First-principles data

CsCl-type CdLu (Pm3̄m) was studied in r²SCAN, where its plasma energy ħω_p equals 5.1 eV, its ⟨v_F²⟩^(1/2) equals 0.64 ×10⁶ m/s, its density of states at the Fermi level for both spins equals 0.59 per eV per atom, its EPC constant λ equals 0.29, its electron–phonon transport coupling constant λtr equals 0.35 and its λtr-weighted median phonon energy equals 12 meV.
V₂CaO₅ (Pmmn) was studied in PBEsol+U, where its low-frequency dielectric constant equals 9.9.
Mobile electrons in ScYTeO₆ (P3̄1c) was studied in r²SCAN+SOC, where its Seebeck coefficient (1e+18 cm⁻³ doping, 300 K) equals -655 μV K⁻¹, its Seebeck coefficient (1e+19 cm⁻³ doping, 300 K) equals -457 μV K⁻¹, its Seebeck coefficient (1e+20 cm⁻³ doping, 300 K) equals -263 μV K⁻¹ and its Seebeck coefficient (1e+21 cm⁻³ doping, 300 K) equals -100 μV K⁻¹.
Mobile electrons in CdAg₂SiTe₂Se₂ (Fmm2) was studied in HSE06+SOC, where its Seebeck coefficient (1e+18 cm⁻³ doping, 300 K) equals -236 μV K⁻¹, its Seebeck coefficient (1e+19 cm⁻³ doping, 300 K) equals -84 μV K⁻¹ and its Seebeck coefficient (1e+20 cm⁻³ doping, 300 K) equals -39 μV K⁻¹.
Within r²SCAN, 3R-MoS₂ (R3m) is found to have an electron-phonon contribution to the band gap temperature coefficient at 300 K (fixed lattice) of -0.19 meV/K, a band gap ZPR at fixed lattice parameters of -45 meV and a fixed-lattice el-ph ΔEg(300 K) including ZPR of -78 meV.
Sn₇Te₁₀ (R3̄m) was studied in r²SCAN+rVV10 (remark: without LO-TO splitting), where its maximum zone-center phonon frequency (no LO-TO splitting) equals 169 cm^-1.
Mobile electrons in KH₄C₂PO₆ (P2₁) was studied in HSE06+SOC (remark: The electrons are so heavy that they may hop rather than move in bands, which the calculation assumes), where its Seebeck coefficient (1e+18 cm⁻³ doping, 900 K) equals -801 μV K⁻¹, its Seebeck coefficient (1e+19 cm⁻³ doping, 900 K) equals -603 μV K⁻¹, its Seebeck coefficient (1e+20 cm⁻³ doping, 900 K) equals -404 μV K⁻¹ and its Seebeck coefficient (1e+21 cm⁻³ doping, 900 K) equals -201 μV K⁻¹.
Within r²SCAN and r²SCAN+rVV10, AgErBaSe₃ (Cmcm) is found to have an electronic part of the relative permittivity (εel) of 6.61, an ε_ion of 8.86, a n of 2.57, an optical birefringence of 0.138, a below-gap reflectance of 0.194 and an electronic polarisability of 24.5 Å³ per formula unit.